Calculated properties

r2SCAN+rVV10 gives SiAs4Te7 [P-3m1, No. 164] a field gradient Vzz (Si) of 0.47 ×10²¹ V/m² and a field gradient's asymmetry (Si) of 0.00.

r2SCAN+U gives CsPb2NpCl8 [P-1] a mean Bader charge (Cs) of 0.88 e, a mean Bader charge (Pb) of 1.35 e, a mean Bader charge (Np) of 2.13 e and a mean Bader charge (Cl) of -0.71 e.